First-principles data

## 4H-SiC in P63mc, P on Si's site next to interstitial C, 4H polytype, charge -1, C1 but nearly Cs symmetry, local vibrational mode: the 2nd highest of 3, shared by the defect's C and P
r²SCAN results
change in harmonic wavenumber when the defect's carbon-12 atom is replaced by carbon-13: -16.2 cm⁻¹
¹²C→¹³C isotope shift of the harmonic frequency for one C atom 1.45 Å from the defect's C: -15.0 cm⁻¹

## β-Si3N4 in P63/m, interstitial O next to interstitial O, charge -2, C1 symmetry, local vibrational mode: the only one found about its light atoms, an asymmetric N-N-Si stretch
r²SCAN results
remark: the defect has a further local mode, which wasn't calculated; may lie within the host's longitudinal optical band
isotopic shift in harmonic frequency on replacing the defect's ¹⁴N with ¹⁵N: -20.0 cm⁻¹
Δω_harm (¹⁴N → ¹⁵N, one N at 1.45 Å from the defect N): -10.5 cm⁻¹

## α-Al2O3 in R-3c, interstitial O, charge +1, C1 symmetry, local vibrational mode: the only one, mainly a stretch of O-O
r²SCAN results
remark: its lab check passed, but had no case like this
Δω_harm (¹⁶O → ¹⁸O at the defect O): -29.8 cm⁻¹
change in harmonic vibrational wavenumber when one ¹⁶O located 1.36 Å from the defect's oxygen is replaced by ¹⁸O: -28.2 cm⁻¹

## monoclinic ZrO2, complex formed by a H interstitial defect and a F interstitial defect, charge 0, C1 symmetry, local vibrational mode: the highest of 2, mainly a stretch of O-H
r²SCAN results
remark: the structure may be metastable in r2SCAN
harmonic frequency shift on replacing the defect's hydrogen with deuterium: -982.8 cm⁻¹
harmonic isotopic frequency ratio ω_H/ω_D (D substituted for the H atom of the defect): 1.375
harmonic wavenumber shift Δν for ¹⁸O-for-¹⁶O substitution at one oxygen atom 0.97 Å from the defect's hydrogen: -11.2 cm⁻¹

## c-Si, complex formed by a H interstitial defect and Ag on a lattice site, charge -1, Cs symmetry, local vibrational mode: the 2nd highest of 2
r²SCAN results
harmonic frequency shift on replacing the defect's hydrogen with deuterium: -340.9 cm⁻¹
harmonic isotopic frequency ratio ω_H/ω_D (D substituted for the H atom of the defect): 1.392
change in harmonic wavenumber when one silicon-28 atom 1.55 Å from the defect's hydrogen is replaced by silicon-30: -0.9 cm⁻¹

## alpha-quartz SiO2 in P3221, complex formed by a P-on-Si substitution and a B-on-Si substitution, charge 0, C1 symmetry, local vibrational mode: the 4th highest of 6, mainly a stretch of O-P, in a phonon gap
r²SCAN results
remark: its lab check passed, but had no case like this
harmonic wavenumber shift Δν for ¹⁸O-for-¹⁶O substitution at one oxygen atom 1.58 Å from the defect's phosphorus: -30.1 cm⁻¹

## wurtzite ZnO in P63mc, Mg on Zn's site next to interstitial H, charge +1, Cs symmetry, local vibrational mode: the 7th highest of 7 found about its light atoms, in a phonon gap
r²SCAN results
remark: its lab check passed, but had no case like this
harmonic wavenumber shift Δν̃ of the ²⁶Mg-labelled defect relative to the ²⁴Mg defect: -4.0 cm⁻¹

## sinoite (Si2N2O), B-on-Si substitution, charge -1, C1 symmetry, local vibrational mode: the 2nd highest of 3, mostly of atoms other than the defect's B, in a phonon gap
r²SCAN results
remark: its lab check passed, but had no case like this
¹¹B→¹⁰B isotope shift of the harmonic frequency for the defect's B atom: 5.5 cm⁻¹

## hexagonal GaN, complex formed by the N self-interstitial and a Ge-on-Ga substitution, charge 0, Cs symmetry, local vibrational mode: the 3rd highest of 5
r²SCAN results
isotopic shift in harmonic frequency on replacing the defect's ¹⁴N with ¹⁵N: -25.1 cm⁻¹

## wurtzite AlN in P63mc, vacancy of Al next to interstitial H, charge -2, Cs symmetry, local vibrational mode: the highest of 3, mainly a stretch of N-H
r²SCAN results
harmonic frequency shift on replacing the defect's hydrogen with deuterium: -870.2 cm⁻¹
harmonic isotopic frequency ratio ω_H/ω_D (D substituted for the H atom of the defect): 1.369
Δω_harm (¹⁴N → ¹⁵N at an N site 1.03 Å from the defect H): -6.9 cm⁻¹

## molybdenite (MoS2) in P63/mmc, complex formed by a H interstitial defect and an O-on-S substitution, 2H polytype, at the measured lattice, charge +1, C3v symmetry, local vibrational mode: the highest of 3, mainly a stretch of O-H
r²SCAN results
harmonic frequency shift on replacing the defect's hydrogen with deuterium: -980.8 cm⁻¹
harmonic isotopic frequency ratio ω_H/ω_D (D substituted for the H atom of the defect): 1.373
Δω_harm (¹⁶O → ¹⁸O at the defect O): -11.9 cm⁻¹

## monoclinic HfO2 in P21/c, Si on Hf's site next to interstitial N, charge +2, C1 symmetry, local vibrational mode: the highest of 4
r²SCAN results
remark: its lab check passed, but had no case like this
isotopic shift in harmonic frequency on replacing the defect's ¹⁴N with ¹⁵N: -28.2 cm⁻¹
isotopic shift Δν in the harmonic approximation (³⁰Si relative to ²⁸Si at the Si atom of the defect): -1.4 cm⁻¹

## InGaZnO4 in P2/m, complex formed by the O self-interstitial and an Al-on-Zn substitution, Ga and Zn ordered in rows, charge -1, C1 symmetry, local vibrational mode: the 5th highest of 5 found about its light atoms, mostly of atoms other than the defect's O and Al
r²SCAN results
remark: its lab check passed, but had no case like this; further local modes may be missing; may lie within the host's longitudinal optical band
Δω_harm (¹⁶O → ¹⁸O at the defect O): -2.0 cm⁻¹
harmonic wavenumber shift Δν for ¹⁸O-for-¹⁶O substitution at one oxygen atom 1.89 Å from the defect's aluminum: -16.9 cm⁻¹

## Ge-I, complex formed by a H interstitial defect and Si on a lattice site, at the measured lattice, charge -1, C3v symmetry, local vibrational mode: the highest of 3, mainly a stretch of Si-H
r²SCAN results
remark: the cell may be too small; rough, as the stretch pulls hard on its neighbours
harmonic frequency shift on replacing the defect's hydrogen with deuterium: -466.8 cm⁻¹
harmonic isotopic frequency ratio ω_H/ω_D (D substituted for the H atom of the defect): 1.397
isotopic shift Δν in the harmonic approximation (³⁰Si relative to ²⁸Si at the Si atom of the defect): -1.3 cm⁻¹

## β-Ga2O3 in C2/m, complex formed by a H interstitial defect and an Al-on-Ga substitution, charge +1, at a 6-fold site of Ga, Cs symmetry, local vibrational mode: the 2nd highest of 2, a bend or wag of H across its bond to O
r²SCAN results
harmonic wavenumber shift Δν for ¹⁸O-for-¹⁶O substitution at one oxygen atom 0.97 Å from the defect's hydrogen: -2.9 cm⁻¹

## bixbyite In2O3 in Ia-3, complex formed by a Zn-on-In substitution and a C-on-O substitution, charge +3, C1 symmetry, local vibrational mode: the 2nd highest of 3
r²SCAN results
remark: its lab check passed, but had no case like this
change in harmonic wavenumber when the defect's carbon-12 atom is replaced by carbon-13: -28.6 cm⁻¹
harmonic wavenumber shift Δν for ¹⁸O-for-¹⁶O substitution at one oxygen atom 1.29 Å from the defect's carbon: -23.9 cm⁻¹

## hexagonal La2O3 in P-3m1, Ge on La's site next to N on O's site, charge +2, at a 4-fold site of O, C1 symmetry, local vibrational mode: the 3rd highest of 3 found about its light atoms
r²SCAN results
remark: its lab check passed, but had no case like this; further local modes may be missing
isotopic shift in harmonic frequency on replacing the defect's ¹⁴N with ¹⁵N: -11.9 cm⁻¹

## zinc-blende Si0.5Ge0.5, H interstitial defect, an ordered alloy, charge -1, C3v symmetry, local vibrational mode: the 2nd highest of 3, a bend or wag of H across its bond to Si, 2-fold degenerate
r²SCAN results
harmonic frequency shift on replacing the defect's hydrogen with deuterium: -229.4 cm⁻¹
harmonic isotopic frequency ratio ω_H/ω_D (D substituted for the H atom of the defect): 1.396

## HfSiO4 in I41/amd, Si on Hf's site next to a vacancy of O, charge +2, Cs symmetry, local vibrational mode: the 5th highest of 5, mostly of atoms other than the defect's Si, in a phonon gap
r²SCAN results
remark: its lab check passed, but had no case like this; may lie within the host's longitudinal optical band
isotopic shift Δν in the harmonic approximation (³⁰Si relative to ²⁸Si at the Si atom of the defect): -1.4 cm⁻¹

## 2H-WSe2 in P63/mmc, vacancy of Se next to interstitial H, 2H polytype, at the measured lattice, charge +1, C3v symmetry, local vibrational mode: the highest of 2
r²SCAN results
harmonic frequency shift on replacing the defect's hydrogen with deuterium: -304.3 cm⁻¹
harmonic isotopic frequency ratio ω_H/ω_D (D substituted for the H atom of the defect): 1.411

## ordered Hf0.5Zr0.5O2 in Pc, N-on-O substitution, polar orthorhombic phase, Hf and Zr in alternate (001) planes, charge +3, at a 3-fold site of O, C1 symmetry, local vibrational mode: the highest of 2, mainly a stretch of O-N
r²SCAN results
remark: its lab check passed, but had no case like this; the structure may be metastable in r2SCAN
isotopic shift in harmonic frequency on replacing the defect's ¹⁴N with ¹⁵N: -19.2 cm⁻¹
harmonic wavenumber shift Δν for ¹⁸O-for-¹⁶O substitution at one oxygen atom 1.44 Å from the defect's nitrogen: -13.9 cm⁻¹

## CuAu-type In0.5Ga0.5As, complex formed by a H interstitial defect and an As monovacancy, In and Ga in alternate (001) planes (the real alloy is mostly random), charge 0, Cs symmetry, local vibrational mode: the 2nd highest of 3, a bend or wag of H across its bond to Ga
r²SCAN results
remark: the structure may be metastable in r2SCAN; less sure, as it changed much in a smaller cell
harmonic frequency shift on replacing the defect's hydrogen with deuterium: -143.9 cm⁻¹
harmonic isotopic frequency ratio ω_H/ω_D (D substituted for the H atom of the defect): 1.390